Task: estimate the DFT-PBEsol result for L12 Cu<sub>3</sub>Au (No. 221).
Answer: N(E) within ~0.2 eV of E<sub>F</sub> 0.256 states/eV per atom, modulus of rigidity (Hill average) 55.81 GPa, Hill Young's modulus E<sub>H</sub> 150.8 GPa, elastic stiffness c11 212.6 GPa, elastic stiffness c12 147.3 GPa and elastic stiffness c44 79.94 GPa
In experiments on Cu3Au (Pm-3m), the C11 is 190.7 GPa (fcc, single crystal, ordered), the C12 is 138.3 GPa (fcc, single crystal, ordered) and the C44 is 66.3 GPa (single crystal). In experiments on Cu3Au (fcc, Fm-3m), the Young's modulus is 114.74 GPa (polycrystal).

Q: What does EAM (force field) give for CoTiAl2 (R3m) (remark: doubtful: it relaxed to a cell whose proportions differ from the given one's by over 8%)?
A: The frequency of the lowest Γ-point optical mode (negative values denote imaginary frequencies) is 93.78 cm-1.

Q: What does DFT-PBEsol give for cubic PdSi (No. 198)?
A: The N(E) within ~0.2 eV of E<sub>F</sub> is 0.316 states/eV per atom.

Q: What does AM05 give for barium yttrium oxide (BaYO₃) (No. 74)?
A: The bulk modulus B is 98 GPa.

Task: estimate the DFT-PBEsol result for hexagonal RuMo (No. 187) (biaxially strained by -3.6% in the (0001) plane).
Answer: frequency of the lowest Γ-point optical mode (negative values denote imaginary frequencies) 147.4 cm-1

Task: estimate the DFT-PBEsol result for trigonal Cd<sub>5</sub>MgS<sub>3</sub>Se<sub>3</sub> (No. 156).
Answer: effective mass of electrons 0.10 mₑ

Q: What does DFT (LDA) give for cubic AgTe<sub>3</sub> (No. 229) (-1.5% [111] uniaxial strain)?
A: The strain energy is 0.774 meV/atom and the σ (uniaxial, tension positive) is -0.598 GPa.

Q: What does hybrid DFT (HSE06) give for rhombohedral GaScO<sub>3</sub> (No. 148) (keeping the InGaO<sub>3</sub> lattice)?
A: The computed min. direct gap is 5.622 eV.

Task: estimate the PBE+D4 result for wurtzite CdSe (P63mc) (remark: without LO-TO splitting).
Answer: highest optical phonon frequency at Γ 185 cm-1

Task: estimate the DFT (r2SCAN) result for monoclinic SnSSe (No. 9) (-0.8% [010] uniaxial strain).
Answer: effective mass of electrons 0.32 mₑ

Task: estimate the PET-MAD-S 1.6 (machine-learned potential) result for ScAl3C3 (P63/mmc).
Answer: bulk modulus B 153 GPa

Q: What does SCAN give for trigonal NbZrHf<sub>4</sub>N<sub>6</sub> (No. 156) (biaxially strained by -1.5% in the (0001) plane)?
A: The computed band-gap energy is 0.0 eV.